{"formula": "HfO₂:Zr (2 nm, uncomplexed Zr) on SiO₂ (1.4 nm)", "xc": "PBEsol", "equivalent oxide thickness [nm]": 1.85}